DFT results

Crystal  Symmetry  System  Theory  Remark  Adsorption energy per N atom relative to ½ N₂ (negative = bound, no ZPE) [eV]
copper dialuminide (CuAl₂)  I4/mcm  isolated 0.75 nm thick (101) slab, 12 atomic layers thick, terminated on each side by Al 0.34 Å above the next Cu plane before relaxation, ordered top-side N adsorption at 4.3×10¹⁴ atoms/cm²  PBEsol on rescaled r2SCAN geometries  not checked against measurements; partly reconstructed from the ideal cut  -0.69
platinum (Pt)  Fm3̄m  isolated 0.68 nm thick (111) slab, 3 atomic layers thick, top surface covered by an ordered nitrogen overlayer at 7.5 atoms nm⁻²  PBEsol  not checked against measurements; the adsorbed layer is unstable against desorbing as molecules  0.44
cobalt metal (Co)  P6₃/mmc  isolated 0.79 nm thick (0001) slab, 4 atomic layers thick, top surface covered by an ordered nitrogen overlayer at 9.6 atoms nm⁻²  PBEsol  not checked against measurements  -0.30